| Formula | System | Theory | Remark | Result |
|---|---|---|---|---|
| Mo(110) with a (2×1) overlayer of 0.5 ML O in threefold hollow sites | reaction Hf(NMe2)4 → HfC6H18N3* + C2H6N* (Hf(NMe2)4 = tetrakis(dimethylamido)hafnium), in-plane cell area 1.12 nm², pressure of the gas 10 Pa | transition-state theory on r2SCAN+rVV10 | this method missed its lab check on sticking probabilities; no saddle was found; the adsorbed molecule has a nearly broken bond; the product can fall back, so it assumes a further step that takes 1 s | log10 of the net rate per site in s⁻¹, ignoring competing reactions (150 °C) 4.1; log10 of the net rate per site in s⁻¹, ignoring competing reactions (250 °C) 4.1; log10 of the net rate per site in s⁻¹, ignoring competing reactions (350 °C) 4.0; log10 of the net rate per site in s⁻¹, ignoring competing reactions (450 °C) 3.0 |
| free pair of neutral rubidium and ruthenium atoms | lowest state identified, spin-unrestricted SCF | scalar-relativistic ωB97M-V | unlike r2SCAN's | net number of unpaired spins (0.35 Å apart) 3; net number of unpaired spins (2.2 Å apart) 1 |
| dissociative (e,2e) reaction of gas-phase HfF$_4$(NH$_3$) leading to neutral HfF$_3$(NH$_3$) and the F⁺ ion | - | CCSD(T)//ωB97X-D3(BJ) | not checked against measurements | thermochemical threshold energy at 0 K 24.42 eV |
| single Co atom on freestanding 1T-HfS$_2$ monolayer with two S vacancies at nearest sites on opposite faces | - | RPBE on r2SCAN+rVV10 geometries | not checked against measurements | barrier to pass through the sheet from where it lands 1.74 eV |